Computed values

* orthorhombic ordered Mg0.5Zn0.5Te (#31): r2SCAN+rVV10 and r2SCAN m* (hole polaron) 0.86 m_e
* tetragonal Ag2ZnGeTe4 (#82): r2SCAN+rVV10 and r2SCAN m* (hole polaron) 0.20 m_e
* MgCdTe2 (Cm): r2SCAN+rVV10 and r2SCAN m* (hole polaron) 0.84 m_e
* triclinic TiSn4O10 (#2): DFT (r2SCAN) m* (hole polaron) 3.4 m_e
* Cu2CdSiTe2Se2 (Fmm2): r2SCAN+rVV10 and r2SCAN m* (hole polaron) 0.45 m_e
* hexagonal AgScO2 (#194): DFT (r2SCAN) m* (hole polaron) 3.8 m_e
* tetragonal TiGeO4 (#119): DFT (r2SCAN) m* (hole polaron) 7.0 m_e
* trigonal SrMg5Bi4 (#164): r2SCAN+rVV10 and r2SCAN m* (hole polaron) 0.22 m_e
* orthorhombic YMgScS4 (#74): DFT (r2SCAN) m* (hole polaron) 1.8 m_e
* ZnGa2Se2S2 (C2): DFT (r2SCAN) m* (hole polaron) 0.73 m_e
* ZnCo2Se4 (Fd-3m): DFT (r2SCAN) m* (hole polaron) 2.8 m_e
* monoclinic C14H10O6U (#12): r2SCAN+rVV10 and r2SCAN m* (hole polaron) 9.7 m_e
* Lu2CCl2 (R-3m): r2SCAN+rVV10 and r2SCAN m* (hole polaron) 4.8 m_e
* Li3(TeO3)(OH) (P21/m): r2SCAN+rVV10 and r2SCAN m* (hole polaron) 11 m_e
* orthorhombic Ba4RhSbO8 (#65): DFT (r2SCAN) m* (hole polaron) 8.0 m_e
* hexagonal potassium disulfide (K2S2) (#189): r2SCAN+rVV10 and r2SCAN m* (hole polaron) 7.2 m_e
* tetragonal Zn2SnSiP4 (#82): DFT (r2SCAN) m* (hole polaron) 0.45 m_e
* chalcopyrite ZnSiSb2: r2SCAN+rVV10 and r2SCAN m* (hole polaron) 0.21 m_e
* PdO2 (P-3m1): r2SCAN+rVV10 and r2SCAN m* (hole polaron) 3.6 m_e
* tetragonal CuIn5Se4S4 (#111): r2SCAN+rVV10 and r2SCAN m* (hole polaron) 2.6 m_e
* monoclinic Sr2SnO2S2 (#12): DFT (r2SCAN) m* (hole polaron) 4.7 m_e
* ZnSnSbP (Cc): r2SCAN+rVV10 and r2SCAN m* (hole polaron) 0.17 m_e
* MgInGaTe4 (I-4): r2SCAN+rVV10 and r2SCAN m* (hole polaron) 0.75 m_e
* monoclinic Rb3BAs2 (#15): r2SCAN+rVV10 and r2SCAN m* (hole polaron) 5.9 m_e
* CuCo4GaS8 (F-43m): DFT (r2SCAN) m* (hole polaron) 4.7 m_e
* orthorhombic ordered CdTe0.75S0.25 (#31): r2SCAN+rVV10 and r2SCAN m* (hole polaron) 0.67 m_e
* monoclinic Sc2GeTe4 (#12): r2SCAN+rVV10 and r2SCAN m* (hole polaron) 0.60 m_e
* monoclinic ZnGeAsP (#9): DFT (r2SCAN) m* (hole polaron) 0.30 m_e
* LaSF (P4/nmm): DFT (r2SCAN) m* (hole polaron) 3.4 m_e
* monoclinic Cd3Te2Se (#9): r2SCAN+rVV10 and r2SCAN m* (hole polaron) 0.59 m_e
* monoclinic calcium pyrotantalate (Ca2Ta2O7) (#12): DFT (r2SCAN) m* (hole polaron) 7.5 m_e
* ZnO (R3m): DFT (r2SCAN) m* (hole polaron) 2.9 m_e